compound  space group  system  experiment  theory  remark  result
AlY3  Pm-3m, no. 221  -  -  PBEsol  without LO-TO splitting  top zone-centre optical mode 190 cm-1
Ni3Si  Pm-3m  -  -  BEEF-vdW  -  DOS within ~0.2 eV of EF 0.597 states/eV per atom; average electron speed at the Fermi level 1.428 10⁵ m/s
Au2TaScCa  I-4m2, no. 119  -  -  OFR2  -  heat of formation -0.19 eV per atom
CuNa2As  Cmcm, no. 63  +1% [001] uniaxial strain  -  r²SCANh  -  theoretical VBM–CBM gap 1.35 eV
SrTe  P63/mmc  at 6 GPa  -  HSE06  -  cell volume per atom 33.2 Å³/atom
Ruddlesden-Popper SnBa2O4  -  under uniaxial strain of +1% in the [001] direction, other dimensions fixed  -  mBEEF  -  strain energy Es 0.581 meV/atom; σ (uniaxial, tension positive) 1.696 GPa
Cu2RhBa2  R-3m, no. 166  -  -  PET-MAD-S 1.6 (machine-learned potential)  -  K0 30 GPa
AlGaSc2N4  P2/m, no. 10  +2% [100] uniaxial strain  -  r²SCAN  -  a 5.358 Å; cell length b 3.058 Å; lattice parameter c 5.366 Å; mass per unit volume 4.909 g/cm3; average nearest-neighbor distance 2.130 Å; shortest Sc nearest-neighbour distance 2.196 Å
PdPt6Ti  P4/mmm, no. 123  (001) biaxial strain, ε = +1%  -  LAK  -  theoretical VBM–CBM gap 0.00 eV
RuNb3  P4/mmm, no. 123  -  -  PBEsol  -  DOS within ~0.2 eV of EF 0.684 states/eV per atom; average electron speed at the Fermi level 4.500 10⁵ m/s; modulus of rigidity (Hill average) 74.60 GPa; Young's modulus (Voigt–Reuss–Hill average) 201.2 GPa; elastic stiffness constant C11 317.6 GPa; elastic stiffness constant C12 204.9 GPa
In3P2As  Imm2, no. 44  -  -  PBEsol  -  modulus of rigidity (Hill average) 30.34 GPa; Young's modulus (Voigt–Reuss–Hill average) 78.48 GPa; Hill-averaged Poisson ratio 0.293; empirical-model Hv 4.582 GPa; polycrystalline longitudinal sound velocity 4.520 km/s
Hf2N  R-3m, no. 166  -  -  HSE06  -  theoretical VBM–CBM gap 0.00 eV
Mg5SSe4  Immm, no. 71  at p = 4 GPa  -  HSE06  -  theoretical VBM–CBM gap 2.81 eV
BaB2HfO6  R-3c, no. 167  -  -  SevenNet-l3i5 (machine-learned potential)  -  modulus of rigidity (Hill average) 36.09 GPa; Young's modulus (Voigt–Reuss–Hill average) 95.48 GPa; elastic stiffness constant C11 209.6 GPa; elastic stiffness constant C12 66.14 GPa; elastic stiffness constant C13 61.45 GPa; elastic stiffness constant C33 88.27 GPa
CuSrGe2Si  I4mm, no. 107  -  -  PBEsol  -  heat of formation -0.38 eV per atom
RhAsSe  P2_13, no. 198  (111) biaxial strain, ε = -0.75%  -  PET-OMAD-S (machine-learned potential)  -  cell volume per atom 17.2 Å³/atom
GeSc2STe3  R3m, no. 160  (0001) biaxial strain, ε = -1%  -  r²SCAN+rVV10  -  cell volume per atom 25.8 Å³/atom
Ga2Se3  Cmc2_1, no. 36  -  -  MACE-MPA-0+D3(BJ) (machine-learned potential)  -  highest Γ-point phonon frequency of the simulation cell 260.3 cm-1
KAsTe2  R3m, no. 160  -  -  PBEsol on HSE06 bands + spin-orbit coupling  -  direction-averaged μe at 300 K 369.3 cm2/V·s; electron mobility in the ab plane at 300 K 506.4 cm2/V·s; μn (∥ c, T = 300 K) 94.95 cm2/V·s; Tr(μh)/3 at T = 300 K 14.04 cm2/V·s; μh (⊥ c, 300 K) 19.03 cm2/V·s; 300 K hole mobility along the crystallographic c axis 4.061 cm2/V·s
TaV2Si2  P4/mbm, no. 127  -  -  MACE-MPA-0 (machine-learned potential)  -  cell volume per atom 13.9 Å³/atom
ReSTe  F-43m, no. 216  -  -  r²SCAN  -  lowest optical-branch frequency at the BZ center (negative for an imaginary mode) 91.78 cm-1
GaIn2NSb2  P3m1, no. 156  -  -  r²SCAN  -  Drude ħω_p (rms average over x, y and z) 1.988 eV; ab-plane unscreened plasma frequency 2.265 eV; c-axis unscreened plasma energy 1.263 eV; ⟨ρλ⟩ (orientational average) 67.75 10⁻¹⁶ Ω m²; basal-plane ρλ 53.34 10⁻¹⁶ Ω m²; ρ0λ along c 147.3 10⁻¹⁶ Ω m²
TiGeTe  P4/nmm, no. 129  -  -  MACE-MPA-0 (machine-learned potential)  -  heat of formation -0.58 eV per atom
Ca3PF3  P21/m  -  -  r²SCAN  -  mean distance between the phosphorus site and the 6 closest atoms 2.866 Å
Pb3AuBa  I4mm, no. 107  -  -  r²SCAN  -  heat of formation -0.48 eV per atom
Ru4Nb5Hf3  I4/mmm, no. 139  +2% [001] uniaxial strain  -  r²SCAN+D3(BJ)-ATM+SOC  -  DOS within ~0.4 eV of EF 0.688 states/eV per atom; σ (uniaxial, tension positive) 2.318 GPa
GaSiO3  P-31m, no. 162  -  -  MS-PBEl  -  heat of formation -2.03 eV per atom
Ag2CaGe2  I4/mmm, no. 139  -  -  PBEsol  -  DOS within ~0.2 eV of EF 0.289 states/eV per atom
Al5N2AsSb2  Cm  -  -  r²SCAN  -  lowest optical-branch frequency at the BZ center (negative for an imaginary mode) 66.57 cm-1
GeH3Cl  Cmc2_1, no. 36  at p = 4 GPa  -  r²SCAN+D3(BJ)  -  cell volume per atom 12.7 Å³/atom
ZrO2  P4_2/nmc, no. 137  -  band gap 5.8 eV (tetragonal)  HSE12  -  theoretical VBM–CBM gap 6.23 eV
LaAgCdAs2  P3m1  -  -  HSE06  -  theoretical smallest valence-to-conduction band gap at the same k-point 1.043 eV; hole effective mass mh* harmonically averaged over directions 0.174 m_e